Calculated properties

MACE-MPA-0+D3(BJ) (machine-learned potential) gives AlBiCa2O6 (space group #14) an enthalpy of formation of -2.5 eV atom⁻¹.
LDA predicts that TiBr2Cl (space group Ama2) (remark: doubtful: it includes the strain energy of another functional's geometry) has an enthalpy of formation of -1.7 eV atom⁻¹.
BEEF-vdW gives MoN2Ta (space group #187) (remark: doubtful: it includes the strain energy of another functional's geometry) an enthalpy of formation of -0.6 eV atom⁻¹.
GGA-PBEsol predicts that Al3GaMn12 (space group #229) has an enthalpy of formation of 0.0 eV atom⁻¹.
MACE-MPA-0 (machine-learned potential) gives HfNbO6Pb2 (space group #225) an enthalpy of formation of -2.4 eV atom⁻¹.
rSCAN gives CuAgAl2S2Te2 (space group P1) (remark: doubtful: it includes the strain energy of another functional's geometry) an enthalpy of formation of -0.7 eV atom⁻¹.
PBEsol+D3 gives a nanosheet of Al3GaIn4S6Se2 (remark: doubtful: it includes the strain energy of another functional's geometry) an enthalpy of formation of -0.7 eV atom⁻¹.
GGA-PBEsol gives Co8Sc4TiZr3 (space group #221) an enthalpy of formation of -0.3 eV atom⁻¹.